Computed values

Task: estimate the MACE-MPA-0 (machine-learned potential) result for Cd$_2$HgBe$_2$S$_5$ in R3m.
Answer: lowest optical phonon at the zone centre (negative if imaginary) 23.51 cm⁻¹

Q: What does GGA-PBEsol give for dihafnium sulfide (Hf$_2$S) in P6$_3$/mmc ((0001)-plane biaxial strain: -0.75%)?
A: The lowest optical phonon at the zone centre (negative if imaginary) is 74.35 cm⁻¹.

Q: What does GGA-PBEsol give for TiHfGe in P4/nmm?
A: The lowest optical phonon at the zone centre (negative if imaginary) is 98.47 cm⁻¹.

Task: estimate the EAM (force field) result for Heusler ZrPd$_2$Al ((001)-plane biaxial strain: +3%).
Answer: lowest optical phonon at the zone centre (negative if imaginary) 120.6 cm⁻¹